DFT results

α-SnO [P4/nmm], vanadium (V, which isn't a vacancy) on Sn's site by hybrid DFT (HSE06) (remark: this method missed its lab check) → sole stable charge state 0.00 e
CuAu-ordered GaAlAs2 [P-4m2], interstitial K, an ordered alloy by DD-RSH-CAM (remark: the carriers may be the host's own; a lower state may be missing; a further charge may be stable; this method missed its lab check) → sole stable charge state 1 e